Within r²SCAN+SOC, AlGaCuAu (Cmme) is found to have a formation energy of -0.1 eV per atom.